BiScS$_{3}$ (R3c, No. 161) by a fit to the RPA's screening (on r2SCAN's bands) => range-separation parameter 1.24 Å⁻¹
Na$_{2}$HgPb (Cmcm, No. 63) by r2SCAN meta-GGA => ratio of the second-largest to the largest principal plasma energy 0.98, solar absorptance of a flat surface 39 %, T$_{vis}$ (daylight, 10 nm thick film) 28 %, negative of the ratio of the real to the imaginary part of the permittivity at 633 nm 0.51, power reflection coefficient at 633 nm 66 %, variation of reflectance R with polarisation at 633 nm 23 points